According to r2SCAN+rVV10, Tl2HfSeS2 [P21/m] has a shear modulus of 19 GPa and a Young's modulus of 49 GPa.

According to r2SCAN+rVV10, Sc$_2$BiSe [P6$_3$/mmc] has a shear modulus of 48 GPa and a Young's modulus of 118 GPa.

At the r2SCAN+rVV10 level, AgSb$_3$ [R-3m] shows a shear modulus of 26 GPa and a Young's modulus of 70 GPa.

At the r²SCAN level, Ba$_2$ZnTeO$_6$ [Fm-3m] shows a shear modulus of 60 GPa and a Young's modulus of 156 GPa.

At the r2SCAN+rVV10 level, LiMoS2 [P-1] shows a shear modulus of 60 GPa and a Young's modulus of 147 GPa.

At the r2SCAN+rVV10 level, η-Hf$_4$Zn$_2$N shows a shear modulus of 67 GPa and a Young's modulus of 175 GPa.

At the r²SCAN level, MgZr$_3$N [Pm-3m] shows a shear modulus of 70 GPa and a Young's modulus of 179 GPa.

At the r²SCAN level, UWO$_5$ [P222$_1$] shows a shear modulus of 70 GPa and a Young's modulus of 180 GPa.

According to r2SCAN+rVV10, Na2Sn2Se3 [P21/c] has a shear modulus of 11 GPa and a Young's modulus of 30 GPa.

According to r²SCAN, GdFe$_2$Si$_2$ [I4/mmm] has a shear modulus of 75 GPa and a Young's modulus of 187 GPa.

At the r2SCAN+rVV10 level, Ba$_4$TiSb$_4$ [P-43n] shows a shear modulus of 16 GPa and a Young's modulus of 42 GPa.

According to r²SCAN, Li4Zr3O8 [P2/c] has a shear modulus of 64 GPa and a Young's modulus of 162 GPa.

According to r2SCAN+rVV10, wilkmanite (Ni$_3$Se$_4$) has a shear modulus of 39 GPa and a Young's modulus of 101 GPa.

At the r2SCAN+rVV10 level, K$_2$MgGeTe$_4$ [I-42m] shows a shear modulus of 13 GPa and a Young's modulus of 33 GPa.

According to r2SCAN+U+rVV10, Ni$_5$ZrO$_4$(BO$_3$)$_2$ [Pmc2$_1$] has a shear modulus of 71 GPa and a Young's modulus of 187 GPa.

At the r²SCAN level, GaSiO$_3$ [P1] shows a shear modulus of 24 GPa and a Young's modulus of 59 GPa.

According to r²SCAN, Mn8Co [I4/mmm] has a shear modulus of 66 GPa and a Young's modulus of 161 GPa.

According to r2SCAN+rVV10, face-centered cubic Ag has a shear modulus of 32 GPa and a Young's modulus of 89 GPa. In the lab, it shows a shear modulus of 30.3 GPa (fcc) and a Young's modulus of 78 GPa (approximate).

At the r²SCAN level, HfP$_2$ [Pnma] shows a shear modulus of 94 GPa and a Young's modulus of 229 GPa.

At the r2SCAN+rVV10 level, InAlSb$_2$ [P-4m2] shows a shear modulus of 27 GPa and a Young's modulus of 68 GPa.

At the r²SCAN level, BaAg2Al3 [P6/mmm] shows a shear modulus of 41 GPa and a Young's modulus of 103 GPa.

According to r²SCAN, RhCuBe$_2$ [P4/mmm] has a shear modulus of 100 GPa and a Young's modulus of 255 GPa.

According to r2SCAN+rVV10, Er$_3$O$_2$F$_5$ [Pnma] has a shear modulus of 58 GPa and a Young's modulus of 150 GPa.

According to r2SCAN+rVV10, Hg$_7$Cd$_{24}$PtTe$_{32}$ [Cmm2] has a shear modulus of 13 GPa and a Young's modulus of 35 GPa.